Computed values

| Compound | Symmetry | Theory | Unit-cell parameter a [Å] | Cell length c [Å] |
|---|---|---|---|---|
| NaSrNiF6 | P-31c | PBE+U | 5.567 | 10.08 |